DFT results

* rocksalt lead sulfide, lead-site rhodium: r2SCAN+rVV10 nearest-neighbor Rh-S distance (charge state -3) 2.38 Å, Rh displacement from the ideal lattice site, charge state -3 1.51 Å